{"compound": "gas-phase reaction Hf(CH3O)(MeCp)2(CH3) + SiH3OH → Hf(OSiH3)(CH3O)(MeCp)2 + CH4", "system": "second reactant: a molecular model of a lone silanol, in its smallest model; surface modeled: silica", "method": "ωB97X-D3(BJ)", "activation entropy at 298 K and 1 bar (from separated reactants, singlet path) [J/(mol K)]": -208.4, "zero-point contribution to the activation enthalpy (from separated reactants, singlet path) [kJ/mol]": 1.8}
{"compound": "unsupported 6-cation-layer slab model of the (10-10) surface of α-Ga2O3 (corundum, R-3c)", "system": "hkl relative to a 5.0 Å × 5.0 Å × 13.4 Å cell, unpassivated", "method": "r2SCAN on r2SCAN+rVV10 geometries", "remark": "not checked against measurements", "surface energy (mean of both faces) [J/m2]": 1.74, "energy relative to the bulk β (C2/m) phase [meV per cation]": 635.7, "energy of the crystal that it was cut from relative to the bulk β (C2/m) phase [meV per cation]": 28.6, "magnitude of the difference between its faces' vacuum levels [eV]": 0.00}
{"compound": "solid In2(C10H22N2O2)(Me)4 (C10H22N2O2 has SMILES CC(C)(C)N([O-])CCN([O-])C(C)(C)C)", "system": "hypothetical molecular crystal built by substitution into the Ga analogue's structure, C2/c, 2 f.u. per primitive cell", "method": "rev-vdW-DF2", "remark": "this method missed its lab check on differences between like compounds; the real compound may be bridged, and far less volatile; this functional's sublimation energies depend on the pseudopotentials", "static sublimation energy (no vibrations) [kJ/mol]": 120.3, "sublimation enthalpy at 298 K (estimated as the static energy minus 2RT) [kJ/mol]": 115.4, "energy to separate the crystal into unrelaxed molecules [kJ/mol]": 123.4, "energy change of a free molecule on relaxing from its shape in the crystal [kJ/mol]": -3.0}
{"compound": "alpha-aluminium oxide", "space_group": "R-3c, No. 167", "system": "Cl_i, dopant-favourable growth limit, μ_Cl − μ_Cl(elemental) = -1.2 eV", "method": "r2SCAN with HSE06 band edges", "remark": "a lower state may be missing; an unsure finite-size correction; not checked against measurements", "formation energy with Fermi level at valence band top (charge +3) [eV]": 3.27}
{"compound": "adsorbed TiCl4 on bare Mo(110)", "system": "coverage 0.89 per nm², reacted: split into TiCl2 (on Mo) and 2 × Cl (on Mo), 2 Ti-Cl bonds opened", "method": "vdW-DF2", "remark": "the same calculation in r2SCAN+rVV10 missed its lab check; other products may be lower", "reactive adsorption energy from the gas (negative if exothermic) [eV]": -2.42}
{"compound": "substrate-free ZrO2 film 5 cation layers thick, cut parallel to the (101) plane of the tetragonal P42/nmc crystal", "system": "each surface loses 2 O per 45 Å² cell and gains 2 F per O lost, hkl referred to a 3.6 × 3.6 × 5.2 Å cell", "method": "r2SCAN+rVV10", "remark": "the same calculation in HSE06 missed its lab check; the k-mesh can miss a band edge", "ionisation energy (from the bulk band edge, mean of both faces) [eV]": 9.10}
{"compound": "gas-phase reaction Hf(CH3)2Cp2 + SiH3NHSiH3 → Hf(N(SiH3)2)(CH3)2Cp + CpH", "system": "second reactant: a molecular model of an imide bridge; surface modeled: silicon nitride", "method": "transition-state theory with Eckart tunneling on ωB97M-V//ωB97X-D3(BJ)", "remark": "not checked against measurements", "log10 of the reaction probability per collision (100 °C, high-pressure limit)": -24.9, "log10 of the reaction probability per collision (200 °C, high-pressure limit)": -21.2, "log10 of the reaction probability per collision (300 °C, high-pressure limit)": -18.7, "log10 of the reaction probability per collision (400 °C, high-pressure limit)": -16.9}
{"compound": "amorphous InGaZnO_x (In/Ga/Zn molar ratio 2/2/1)", "system": "In atom (bonded to 5 O; 3.41 Å from the defect) at interstitial H (charge -1; as H on metal; nearest metals In at 1.8 Å, Ga at 1.9 Å, Zn at 3.3 Å, In at 3.4 Å and In at 3.4 Å)", "method": "r2SCAN", "remark": "not checked against measurements; a learned potential made the glass; usually not the lowest form at this charge; includes a lasting rearrangement of the glass; without the cell's charged background, about 0.2 eV higher per unit of positive charge; with the core hole its sign may differ", "initial-state In 1s binding-energy shift (relative to its element's mean in the defect-free film) [eV]": 0.01, "initial-state In 1s binding-energy shift (relative to the same atom without the defect) [eV]": 0.00}
{"compound": "a 6-atom Co cluster on Ta(110)", "system": "lowest flat-lying form", "method": "r2SCAN+rVV10", "remark": "its magnetic state differs between methods", "shortest Co-Co distance within the cluster [Å]": 2.41, "shortest distance to a surface Ta atom [Å]": 2.40, "net Bader charge on the cluster [e]": -2.43, "net Hirshfeld spin moment on the cluster [μB]": 10.5, "adhesion energy against the free cluster frozen in this shape (positive if bound) [eV]": 17.86}
{"compound": "near-interface Si vacancy in SiO2/Si0.75Ge0.25(001) with the Si0.75Ge0.25 strained to match Si", "system": "8.9 Å deep in Si0.75Ge0.25 from interface 2, site coordinated by 1 Ge and 3 Si", "method": "HSE06", "remark": "one site in one model", "net spin moment (charge state -2) [μB]": 0.00, "shortest distance across the vacancy, Si-Si (charge state -2) [Å]": 2.55}
{"compound": "clean Ru(0001) surface", "system": "RuO4 adsorbed on a full inhibitor layer of N,N-dimethylaniline (bound by PhNMe2 → C8H10N* + ½ H2; 1.9 per nm²), less one molecule per cell,, in-plane cell area 1.57 nm²", "method": "transition-state theory on r2SCAN+rVV10", "remark": "not checked against measurements; with estimated vibrations", "Arrhenius activation energy of molecular desorption (250 °C) [eV]": 4.77, "log10 of the prefactor of molecular desorption in s⁻¹ (250 °C)": 17.7, "log10 of the rate constant of molecular desorption in s⁻¹ (150 °C)": -39.1, "log10 of the rate constant of molecular desorption in s⁻¹ (250 °C)": -28.2, "log10 of the rate constant of molecular desorption in s⁻¹ (350 °C)": -20.8}
{"compound": "diamond cubic Si", "space_group": "Fd-3m", "system": "interstitial Zr, charge +2, spin 1, about C3v symmetry, nucleus: Zr with 10 Si at 2.52 to 2.85 Å, part of the defect and with the most spin", "method": "DD-PBE0 on HSE06 geometries", "net spin on the atom (in its Voronoi cell) [electrons]": 0.579}
{"compound": "the gas-phase dissociative electron attachment e⁻ + Ru(acac)2(CO) → Ru(acac)(CO) + acac⁻", "system": "acac: acetylacetonato", "method": "ωB97M-V//ωB97X-D3(BJ)", "remark": "not checked against measurements", "thermochemical threshold energy at 0 K [eV]": 1.00}
{"compound": "gas-phase dissociation AsCl2(NHtBu) → AsCl2 + NHtBu", "method": "PBE0-D3(BJ)//ωB97X-D3(BJ)", "remark": "not checked against measurements", "bond dissociation energy at 0 K [eV]": 2.74}
{"compound": "gaseous SbH2Me", "method": "PBE0-D3(BJ)", "Sb-H distance (centre to ligand) [Å]": 1.712, "Sb-C distance (centre to ligand) [Å]": 2.161, "intrinsic atomic orbital charge on the central Sb [e]": 0.42, "Bader charge on the central Sb [e]": 1.00}
{"compound": "Ti(CH3) adsorbed on Si-terminated TiSi(210) (axes b < c < a)", "method": "rev-vdW-DF2", "net Bader charge on the adsorbate [e]": 0.41, "work function change on adsorption (one adsorbate per 0.97 nm²) [eV]": -0.72, "highest harmonic wavenumber of the adsorbate [cm-1]": 2910}
{"compound": "amorphous HfO2 with 6.7 OH/nm²", "system": "tetrakis(tert-butoxo)hafnium adsorbed on a full inhibitor layer of acetylacetone (enol) (bound by Hacac + OH* → C5H7O2* + H2O; 3.3 per nm²), less one molecule per cell,, cell footprint 1.19 nm², gas pressure set to 10 Pa", "method": "transition-state theory on HSE06-D3(BJ)//r2SCAN+rVV10", "remark": "not checked against measurements; crowded by its periodic images; one patch of a glass that a learned potential made; with estimated vibrations", "log10 of the equilibrium fractional coverage by the intact molecule, ignoring reactions (250 °C)": -8.6}
{"compound": "reaction Ir(EtCp)(cod)* → Ir(EtCp)* + cod* on Ir(111) precovered with 7.4 O per nm²", "system": "1.61 nm² cell, cod: 1,5-cyclooctadiene", "method": "rev-vdW-DF2", "remark": "this method missed its lab check on clean surfaces' barriers; DFT didn't follow the whole path", "energy of the transition state relative to the gas-phase reactant [eV]": 0.52}
{"compound": "the Al vacancy on Al-terminated D513 Cu2Al3(0001)", "system": "ideal cut", "method": "RPBE + transition-state theory with r2SCAN vibrations", "remark": "the same calculation in r2SCAN missed its lab check on pure metals' adatoms; another, rearranged cut of this plane is lower; this ideal face wouldn't be stable in equilibrium", "log10 of the defect's own diffusion coefficient in cm²/s at 300 °C": -6.8, "log10 of the surface mass-transport diffusivity δD in cm³/s at 100 °C (stoichiometric crystal)": -31.7, "log10 of the surface mass-transport diffusivity δD in cm³/s at 300 °C (stoichiometric crystal)": -23.6, "log10 of the surface mass-transport diffusivity δD in cm³/s at 400 °C (stoichiometric crystal)": -21.4}
{"compound": "isolated neutral In–Sb diatomic system", "system": "lowest-lying state found, measured from the free-atom dissociation limit", "method": "scalar-relativistic CCSD(T)", "remark": "not checked against measurements", "interaction energy (1.6 Å apart) [eV]": 20.64, "interaction energy (1.8 Å apart) [eV]": 8.307, "interaction energy (2 Å apart) [eV]": 2.764, "interaction energy (2.2 Å apart) [eV]": 0.390, "interaction energy (2.4 Å apart) [eV]": -0.782, "interaction energy (2.6 Å apart) [eV]": -1.222}
{"compound": "β-Si3N4(0001) with 6.0 NH2 and 6.0 NH per nm²", "system": "band of the torsion of NH2 bonded to Mo (one mode per cell) at the reacting site after the step N-MoCl4* + NH3 → N-MoCl3(NH2)* + HCl (earlier: MoCl5 binds at N-H and loses Cl as HCl; one surface proton had also moved), 1.5 nm² cell", "method": "rev-vdW-DF2", "remark": "such values missed their lab check in r2SCAN+rVV10; the product may have lower forms; less sure, as it couples to atoms that were held", "harmonic wavenumber [cm-1]": 514}
{"compound": "amorphous InGaZnO4 with 6.9 OH groups/nm²", "system": "surface O atom (bonded to H and In, and to Ga of the adsorbate; donating an H bond to O; 0.1 Å above the adsorbate-free surface's top heavy atom) beside reacted GaCl3 (split into Cl2Ga (on O) and Cl (on Zn)), coverage 0.86 × 10¹⁴ cm⁻²", "method": "r2SCAN+rVV10", "remark": "one small patch, and a learned potential made the glass; the surface is metastable, as it has a lower form; other products may be lower", "bond length O-H [Å]": 0.97, "bond length O-In [Å]": 2.18, "bond length O-Ga (to the adsorbate) [Å]": 1.87, "hydrogen-bond length from H to its acceptor (donated to O) [Å]": 2.20}
{"compound": "bulk ZnF2", "space_group": "P42/mnm", "system": "etch reaction ZnF2(s) + 2 HI(g) → ZnI2(g) + 2 HF(g)", "method": "RPBE//r2SCAN+rVV10", "remark": "only r2SCAN+rVV10 has a lab check's verdict", "overall reaction energy per atom removed [eV]": -0.47}
{"compound": "copper dialuminide (CuAl2)", "space_group": "I4/mcm, No. 140", "system": "F bound to the Al vacancy, F with 2 neighboring Al, incl. vacancy formation, μ_F from HF with H2 released, μ_Al from pure Al", "method": "r2SCAN", "remark": "not checked against measurements", "solution energy (without zero-point energy) [eV]": 0.30, "solution energy (with zero-point energy) [eV]": 0.24}
{"compound": "amorphous InGaZnO_x (In/Ga/Zn molar ratio 3/1/2)", "system": "Zn atom (bonded to 4 O; 3.55 Å from the defect) at an O vacancy (charge 0; the missing O was bonded to 2 In and 1 Ga; nearest metals In at 1.5 Å, In at 1.6 Å, Ga at 2.9 Å, Ga at 3.1 Å and In at 3.4 Å)", "method": "r2SCAN", "remark": "not checked against measurements; a learned potential made the glass; it may ionize in a larger cell; includes a lasting rearrangement of the glass; with the core hole its sign may differ", "initial-state Zn 1s binding-energy shift (relative to its element's mean in the defect-free film) [eV]": -0.33, "initial-state Zn 1s binding-energy shift (relative to the same atom without the defect) [eV]": -0.34}
{"compound": "hafnium indium carbide MAX phase", "system": "r2SCAN lattice parameters and atomic positions", "method": "PBEsol + Boltzmann transport with a constant relaxation time", "remark": "the same calculation in r2SCAN missed its lab check on Hall coefficients for a constant mean free path; the mean Hall coefficient's sign depends on the scattering that is assumed; so anisotropic that a polycrystal's value can lie far from the mean", "ordinary weak-field Hall coefficient at 295 K (negative if electron-like) (field along a) [×10⁻¹⁰ m³/C]": -3.49, "ordinary weak-field Hall coefficient at 295 K (negative if electron-like) (field along c) [×10⁻¹⁰ m³/C]": 2.08, "ordinary weak-field Hall coefficient at 295 K (negative if electron-like) (averaged over directions) [×10⁻¹⁰ m³/C]": -1.64}
{"compound": "CoAl", "space_group": "Pm-3m", "system": "free-standing 1.22 nm thick (111) film, 15 atomic layers, both faces Al-terminated, 300 K, current along [1-21]", "method": "RPBE on rescaled PBEsol geometries", "remark": "not checked against measurements", "ballistic conductance per width [G₀/nm]": 8.11, "ballistic conductance per cross-sectional area [×10¹⁵ S/m²]": 0.505, "ratio to the bulk's ballistic conductance per area": 1.18, "ratio to the bulk's conductivity (at the same constant relaxation time)": 0.969}
{"compound": "α-cristobalite SiO2(101) with 4.9 single silanols per nm²", "system": "etch step (*O)3Zr(OH) + HF(g) + H2O(g) → (*O)3ZrF + H2O(g) + H2O(g) (HF replacing OH, with H2O as the proton's relay; Zr in place of the reacting Si atom), 1.63 nm² cell", "method": "HSE06-D3(BJ)//r2SCAN+rVV10 with a ωB97M-V cluster correction", "remark": "not checked against measurements; a lower adsorbed state, with the proton already passed, may exist", "co-adsorption energy of both molecules before reaction (negative if bound) [eV]": -1.29}
{"compound": "C-type yttrium(III) oxide", "system": "Hf_Y–N_O center, charge +1, C1 symmetry, local vibrational mode: the only one, mainly a stretch of Hf-N", "method": "RPBE at r2SCAN's lattice", "remark": "its lab check passed, but had no case like this; may lie within the host's longitudinal optical band", "harmonic wavenumber [cm-1]": 635}
{"compound": "Pt(111) with a terrace Cl coverage of 3.7 nm⁻²", "system": "etch step *PtCl3 + *Cl → PtCl4(g) (the Pt is an adatom, and takes Cl from the terrace), 1.07 nm² slab cell", "method": "r2SCAN+rVV10", "remark": "its electronic state is in doubt", "zero-point correction to the activation barrier [eV]": -0.01}
{"compound": "bcc W(100) capped with a thin melt-quenched SiC layer", "system": "overlayer of 44 atoms/nm², configurational average (n = 2), 161 Å² surface supercell", "method": "PBEsol + spin-orbit coupling + Boltzmann transport", "remark": "the same calculation in r2SCAN missed its lab check; a learned potential made the layer; the bare face reconstructs in this cell", "diffuseness 1 - p of electron scattering (share of drift momentum lost, 0 if specular)": 0.554, "added resistivity times thickness per surface of a thick film [μΩ cm nm]": 11.19}
{"compound": "gas-phase dissociative electron attachment e⁻ + SiH(NEt2) → Si(NEt2) + H⁻", "method": "CCSD(T)//ωB97X-D3(BJ)", "remark": "not checked against measurements", "thermochemical threshold energy at 0 K [eV]": 2.51}